DFT results

A 2D sheet of arsenious oxide in Fdd2 (2 layers) was studied in r2SCAN+rVV10, where its ionization energy equals 6.23 eV. the ordered CuCl0.5Br0.5 (0 1 0) surface in Pmc2_1 (6.6 Å film) was studied in PBEsol, where its ionization energy equals 5.06 eV. Within LDA, a 2D sheet of ordered SnTe0.5Se0.5 is found to have an ionization energy of 4.09 eV. A 2D sheet of beta-plumbous oxide in Pbcm (3 layers) was studied in LDA, where its ionization energy equals 5.05 eV.